Calculated properties

According to optB88-vdW//rev-vdW-DF2, CH3CH2I adsorbed on the MeCp-precovered Rh(111) surface (1.9 MeCp/nm²) (1.57 nm² of surface per periodic cell) (remark: the same calculation in rev-vdW-DF2 missed its lab check on clean surfaces; the clean surface's cell may differ in width) has a ΔΔE_ads vs. clean surface (positive = weaker binding) of 0.14 eV.
At the r2SCAN+rVV10//rev-vdW-DF2 level, the reaction TiI4* + SiI3* → TiI3* + SiI4* on TiSi2(131) (C54) with a mixed Si/Ti termination (axis convention a < b < c) (remark: the same calculation in rev-vdW-DF2 missed its lab check; only an estimate, as no saddle converged; a reactant or product has no intact minimum) shows a reaction barrier referenced to the separately adsorbed reactants of 1.25 eV.
According to ωB97X-D3(BJ), the transition state of the gas-phase silylation Co(EtCp)2 + SiH4 → Co(EtCp)(SiH3) + EtCpH (doublet path; EtCpH: 1-ethylcyclopentadiene) has a r(H–C) for the bond being formed of 1.59 Å and a Mayer bond order of the forming H-C bond of 0.35.
According to r2SCAN on HSE06 geometries, a H interstitial (H_i) in Ge (at the measured lattice, charge 0, spin 1/2, about D3d symmetry, nucleus: Ge with 4 Ge at 2.43 to 2.45 Å, 5.92 Å from the atom with the most spin, mean of 6 alike) (remark: this charge is never the stable one; probably depends on the cell's size) has a spin-up minus spin-down electron count in the atom's Voronoi cell of 0.012 electrons.
At the optB86b-vdW on r2SCAN geometries level, interstitial Fe (Fe_i) diffusion in Ta2C (space group P-3m1) shows a m_Fe, lowest-energy state of 0.93 Bohr magnetons.
According to RPBE, an O vacancy near the interface of orthorhombic Hf0.5Zr0.5O2(100) on amorphous Al2O3 (5.9 Å into the orthorhombic Hf0.5Zr0.5O2 from interface 1, total charge 0, reaction: among the atoms of the O vacancy + H2, a step that breaks Zr-H and Hf-H and forms Hf-H) (remark: one path at one site in one model; the start was held apart, and is no minimum; not checked against measurements) has an IS energy referenced to the separated reactants, neutral site and gas-phase H2 of 0.17 eV.
At the r2SCAN+rVV10 level, the reaction BCl3(g) + H* → BCl2* + HCl(g) (exchange with a surface group; the two bonds swap partners) at a surface Sn atom next to Ge on Ge(001)-(2×1)-H surface (cell cross-section 2.56 nm² parallel to the surface) shows a d(B–Sn) at the TS (bond formed) of 2.43 Å, a d(Cl–H) at the TS (bond formed) of 1.57 Å, a TS bond length of the Sn–H bond that is cleaved of 2.18 Å, a TS bond length of the B–Cl bond that is cleaved of 2.43 Å and a lower limit of the transition-state imaginary frequency of 603 1/cm.
At the RPBE//r2SCAN+rVV10 level, the reaction InMe3 → InMe2* + Me* (dissociative adsorption) on bare GaN(10-10) (calculated in a cell of 0.99 square nanometers) (remark: not checked against measurements) shows an adsorption energy prior to reaction (negative values indicate binding) of -0.22 eV, a reaction energy ΔEr with respect to the isolated reactants of -1.16 eV and a reaction energy from separated reactants to product at the most stable site found of -1.19 eV.
At the level of a mean-field microkinetic model on rev-vdW-DF2 (worse than guessing on published processes), thermal (plasma-free) ALD of Ir on Ir(111), Ir(CH2CHCH2)3 + CH3CH2OH chemistry (doses: 10 Pa for 2 s then 100 Pa for 10 s, with 5 s purges) (remark: this model missed its lab check; the precursor already loosens a ligand as it lands; the model has no sink for the precursor's carbon, so any that stays limits growth; no growth of Ir, with solid C favoured; that may be false, as this functional puts deposition too far uphill) shows a net growth per cycle (GPC) of Ir at 200 °C of 0.019 atoms/nm².
At the HSE level, the Y-Zn pair (Y_Al–Zn_Al) in AlN (charge +1, spin 1, about C1 symmetry, nucleus: Y with 5 N at 2.14 to 2.86 Å, part of the defect, 2.18 Å from the atom with the most spin) (remark: the isotropic part lacks core polarization) shows an isotropic HFCC of ⁸⁹Y of -11.4 MHz and an Y-89 axial HFCC b (A∥ = a_iso + 2b) of -5.59 MHz.
At the harmonic transition-state theory on optB88-vdW//rev-vdW-DF2 level, the reaction SiH3N(C(CH3)(NCH(CH3)2))(CH(CH3)2)* → iPr-amd* + SiH3* on Ni/Si-terminated NiSi(111) (iPr-amd: N,N'-diisopropylacetamidinate) (remark: the same calculation in rev-vdW-DF2 missed its lab check on barriers; a lower, chelated state may have been missed) shows a log10(k1/s⁻¹), forward step, T = 200 °C of 4.7, a log10(k1/s⁻¹), forward step, T = 300 °C of 6.1 and a log10(k1/s⁻¹), forward step, T = 400 °C of 7.0.
According to r2SCAN+rVV10, Sb_1 on W(110) has a dTS(ad–W), shortest, lowest-barrier hop of 2.68 Å, a height above the topmost atom of the clean surface at the saddle point of the lowest-barrier hop of 2.27 Å, a q_Bader(TS), lowest-barrier hop of -0.25 e and a Hirshfeld spin moment (absolute value) of the diffusing adatom at the top of the lowest hopping barrier of 0.00 Bohr magnetons.
At the RPBE on r2SCAN geometries level, Mo migration by the vacancy mechanism in PtAl2 (space group Fm-3m) (on Al's site, paired with a vacancy of Al) (remark: not checked against measurements; activation energies built on it missed their lab check) shows a migration barrier in all three dimensions of 1.51 eV and a maximum saddle-point energy of the dopant-moving jumps, with the lowest dopant–vacancy pair as zero of 1.51 eV.
At the HSE06 on r2SCAN geometries level, an H atom (of a hydroxyl; nearest O at 0.987 and 1.69 Å; its O has Ga at 1.89 Å (which has 5 O), Ga at 1.99 Å (4 O)) at interstitial H (charge -1; as a hydroxyl; nearest metals Ga at 2.4 Å, Ga at 2.5 Å, Ga at 2.7 Å, Ga at 2.7 Å and Ga at 2.8 Å) in Ga2O3 with an amorphous structure (remark: such values missed their lab check, which had only other elements; a learned potential made the glass; metals trap two of the electrons) shows a ²H quadrupolar coupling constant (C_Q) of 0.223 MHz and a quadrupolar asymmetry of 0.08.
At the RPBE on r2SCAN geometries level, a Fe substitutional (Fe_Au) in Au (space group Fm-3m) (remark: not checked against measurements) shows a solution energy of Fe relative to bulk Fe of 0.50 eV.
According to DD-r2SCAN, Au on Si's site next to Bi on Si's site in diamond cubic Si (space group Fd-3m) (in its lowest form at each charge) (remark: the spin is unsure) has a min eig(Pij), elastic dipole tensor, q = +1, EF − E_VBM = 0 (positive for expansion) of 4.3 eV, an intermediate principal value of the force dipole tensor (elastic dipole, positive for dilation of the crystal) in the +1 charge state, EF at the valence band top of 12.5 eV and a P_max(q = +1, EF = E_VBM), largest eigenvalue of the elastic dipole tensor (positive = expansion) of 18.0 eV.
According to a mean-field microkinetic model on rev-vdW-DF2 (worse than guessing on published processes), thermal ALD of IrAl on Al/Ir-terminated IrAl(110) from Ir(acac)(CO)2, then Al(CH3CH(CH2)CH3)3 (doses: 10 Pa for 2 s then 100 Pa for 10 s, with 5 s purges, acac: acetylacetonate) (remark: this model missed its lab check; growth from the precursor alone may be false; the model has no sink for the precursor's carbon, so any that stays limits growth; no growth of IrAl, with solid C favoured; that may be false, as this functional puts deposition too far uphill) has a net growth per cycle (GPC) of Al at 100 °C of 0.00 atoms/nm² and a net growth per cycle (GPC) of Ir at 100 °C of 0.011 atoms/nm².
According to DLPNO-CCSD(T)/CBS//B3LYP-D4 plus ωB97M-V/SMD solvation with no outer waters and a literature proton hydration energy, the aqueous acid–base equilibrium [Sn(C6H4O2)(OH)2(H2O)2] ⇌ H⁺ + [Sn(C6H4O2)(OH)3(H2O)]⁻ (ligand, in any protonation state: catecholate) (remark: the same calculation in ωB97M-V/SMD missed its lab check; the method's mean absolute error on like measurements is 4.4 log units) has an acid ionization constant (pK_a) at 25 °C of 2.9.
According to HSE, O vacancy close to the GaAs(110)/HfO2 interface (d = 2.0 Å from interface 1 (upper GaAs(110)/a-HfO2 interface) into amorphous HfO2, coordinated by 3 Hf) (remark: one site in one model) has a M_tot (spin) for charge state -2 of 0.00 Bohr magnetons and a shortest Hf-Hf distance across the vacancy in charge state -2 of 3.18 Å.
At the r2SCAN+rVV10 level, a surface Co atom (bonded to 7 Si, and to Br and Ti of the adsorbate; 0.3 Å below the adsorbate-free surface's top heavy atom) beside reacted TiBr4 (split into Br3Ti (on Co and Si) and Br (on Co and Si)) on adsorbate-free CoSi2(111) cut to expose an intact Si-Co-Si sandwich layer (adsorbed at an areal density of 0.91/nm²) (remark: other products may be lower) shows a smallest bonded Co–Si distance of 2.28 Å, a distance from Co to its farthest bonded Si neighbor of 2.54 Å, a d(Co–Br_ads) of 2.54 Å and a d(Co–Ti_ads) of 2.77 Å.
At the r2SCAN + T-matrix and Boltzmann transport level, Fe substituting for Al (Fe_Al) in sapphire (Al2O3) (within the relaxation time approximation at 300 K, 1 × 10^20 defects per cm^3, each with charge +1 and 2 unpaired electrons, no scattering by free carriers) (remark: this method missed its lab check on dopants that give free carriers; the defect's scattering is probably a little low; leaves out scattering by the defect's spin or reorientation; the change in the bonds probably reaches beyond the atoms calculated) shows a frequency at which the cumulative κL reaches 50% of its total of 4.6 THz and a phonon mean free path at 50% cumulative thermal conductivity of 58 nm.
According to PBEsol on HSE06 geometries, the Ge-Li pair (Ge_Si–Li_i) in quartz (SiO2) (space group P3221) (charge 0, spin 1/2, about C1 symmetry, nucleus: O with 2 Si at 1.61 Å, 3.35 Å from the atom with the most spin) (remark: this charge is never the stable one) has a ¹⁷O Fermi contact term of -16.5 MHz, an axial component of the ¹⁷O hyperfine tensor, (A∥ − A_iso)/2 of -1.52 MHz, a nuclear quadrupole coupling constant of ¹⁷O of -5.20 MHz and a spin-up minus spin-down electron count in the atom's Voronoi cell of 0.030 electrons.
According to HSE06 ΔSCF on r2SCAN+rVV10 geometries, a C atom (in C12H10Co2O6; bonded to O and Co; one of 5 alike) of reacted dicobalt hexacarbonyl tert-butylacetylene (rearranged) on surface-hydroxylated m-ZrO2(-111) (4.5 OH_br/nm²) (adsorbed at an areal density of 0.75/nm²) (remark: not checked against measurements; other products may be lower; less sure, as electrons probably drifted into a level that the hole pulls down) has a core-level C 1s binding-energy shift (relative to C bonded to O and Co in gaseous CCTBA, a mean over 6 such atoms) of -0.93 eV.
According to HISS, oxygen-vacancy–nitrogen complex near the interface of an amorphous Al2O3 film on amorphous InGa3Zn2O8 (depth in a-Al2O3 = 1.2 Å, relative to interface 1) (remark: one site in one model; a nearby site is lower; a lower state of another sort isn't counted; includes a wider rearrangement of the stack; a lower structure may be missing; the passivant doesn't stay bonded at the defect; not checked against measurements) has an Eb(N) at EF = EV of a-InGa3Zn2O8 (vs. free N atom, Eb > 0 means bound) of 7.59 eV.
According to r²SCAN, the Al-La pair (Al_Hf–La_Hf) in monoclinic HfO2 (space group P21/c) (charge state -2) has an O Bader charge (one atom, 4.0 Å from the defect center) of -1.35 e and an O Bader charge (one atom, 4.3 Å from the defect center) of -1.35 e.
According to rev-vdW-DF2//r2SCAN+rVV10, N2H4 adsorbed on hydroxylated wurtzite ZnO(0001) with 5.6 bridging OH per nm² (molecular adsorption, coverage 0.92 nm⁻²) (remark: not checked against measurements; the slab has an unscreened polarization field; a bond of the surface opens) has an energy of adsorption, negative when adsorption is favorable of -1.57 eV.
At the rev-vdW-DF2//r2SCAN+rVV10 level, the etch step (*N)Si(OH)3 + H2O(g) → *NH + Si(OH)4(g) (H2O breaking the last Si-N back bond, with a neighbouring group of the surface as the proton's relay; once the site has reacted with 2 H2O) on amorphous Si3N4 with 4.3 NH2 and 4.3 NH per nm² (at the Si that starts bonded to O at 1.62, O at 1.64, O at 1.64 and N at 1.75 Å, whose 1.75 Å bond breaks, 1.16 nm² cell) (remark: not checked against measurements; one patch of a glass that a learned potential made; one site of one small amorphous model; the surface is metastable, as it has a lower form) shows a pre-reaction adsorption energy (negative = favorable) of -0.55 eV.
According to rev-vdW-DF2, the reaction RuCp2* + O* → Ru(cyclo[CCHCHCHCH])(Cp)* + OH* on Ru(10-15) precovered with 8.9 O per nm² (1.69 nm² of surface per periodic cell) (remark: this method missed its lab check on clean surfaces' barriers; the layer rearranges into a higher form than its reference, and a lower one may exist; an adsorbate's ring lies on the surface, and has nearly left its metal; the layer rearranges into a lower form than its reference; the layer has a lower arrangement that the search missed; the barrier may be far too high, as the path may not begin at the reactant's lowest pose; the search may have missed a lower arrangement of the layer) has a reaction barrier referenced to the separately adsorbed reactants of 1.47 eV.
According to ωB97M-V/SMD//B3LYP-D4, the aqueous cleavage of the Si-Ge bond of SiH-Ge at a corner of a ten-atom cage cut from silicon and capped with H, as on a (111) face, with Si elsewhere (a cluster model of SiGe) by HF (3 additional explicit water molecules, 1 M etchant, associative mechanism) (remark: this method missed its lab check; no saddle was found, so a constrained structure stands in for it) has an electronic energy of the second saddle point (Si-Ge breaking) relative to the separated-reactant asymptote of 59.7 kJ mol⁻¹.
At the HSE06 on r2SCAN geometries level, MgZnO2 (Pmc21) with W on 6.25% of the Zn sites (1.3×10²¹ cm⁻³) (ordered alloy, periodic array of neutral dopants, at the undoped r2SCAN lattice, site symmetry 1, no spin-orbit coupling) (remark: not checked against measurements) shows a calculated band gap Eg of the undoped host of 3.844 eV.
At the r2SCAN with a full core hole level, an O atom (neighbours In at 2.07 Å (which has 5 O), In at 2.08 Å (5 O), In at 2.11 Å (6 O)) in a-In-Ga-O (cation ratio In:Ga = 2:1) (no defects, quench #6, broadening = 1 eV, energy calibrated to expt. ZnO peak) (remark: such values missed their lab check; a learned potential made the glass) shows a photon energy at which the O K-edge absorption cross section first reaches 0.25 Mb of 531.33 eV, a centre of gravity of the oxygen K-edge X-ray absorption spectrum over 528–548 eV of 538.49 eV, an O K-edge NEXAFS peak position (1st of 5) of 533.0 eV, a position of the 2nd of 5 oxygen K-edge absorption peaks of 535.0 eV, an oxygen K-edge NEXAFS peak position (3rd peak out of 5) of 538.4 eV and a photon energy of the 4th of 5 absorption maxima at the oxygen K edge of 544.4 eV.
According to LAK with a full core hole on r2SCAN geometries, an O atom (neighbours Ga at 1.87 Å (which has 4 O), Ga at 1.99 Å (5 O), In at 2.06 Å (4 O); 3.91 Å from the defect) at an O vacancy (charge 0; the missing O was bonded to 3 Ga; nearest metals Ga at 1.4 Å, Ga at 1.9 Å, Ga at 2.3 Å, In at 3.4 Å and Ga at 3.7 Å) in a-In-Ga-O (cation ratio In:Ga = 1:1) (1 eV smearing, energy calibration from the experimental ZnO peak position) (remark: such values missed their lab check; a learned potential made the glass) has a photon energy at which the O K-edge absorption cross section first reaches 0.25 Mb of 531.93 eV, a centre of gravity of the oxygen K-edge X-ray absorption spectrum over 528–548 eV of 538.91 eV, an O K-edge NEXAFS peak position (1st of 5) of 533.7 eV, a position of the 2nd of 5 oxygen K-edge absorption peaks of 536.2 eV, an oxygen K-edge NEXAFS peak position (3rd peak out of 5) of 538.1 eV and a photon energy of the 4th of 5 absorption maxima at the oxygen K edge of 540.5 eV.